At the r2SCAN+rVV10 level, Au1 K1 O2 (space group C2/m) shows a ΔHf of -0.95 eV per atom.

According to r2SCAN meta-GGA, ordered Mo0.5W1.5N (space group Pmm2) has a ΔHf of -0.23 eV per atom.

According to DFT (PBEsol), Cu1 Ni1 Ti1 (space group I4mm) has a ΔHf of -0.33 eV per atom.

According to SCAN+rVV10, Pd1 Sn1 Ti1 (space group P63/mmc) has a ΔHf of -0.62 eV per atom.

According to r2SCAN meta-GGA, Co1 F6 Zr1 (space group R-3) has a ΔHf of -3.35 eV per atom.

According to MACE-MPA-0 (machine-learned potential), As1 Ge1 Ru2 Y1 (space group I4mm) has a ΔHf of -0.71 eV per atom.

At the DFT (PBEsol) level, Be1 Sb2 Si1 (space group I-42d) shows a ΔHf of 0.09 eV per atom.

According to r2SCAN meta-GGA, SnSi5C6 (space group P1) has a ΔHf of 0.36 eV per atom.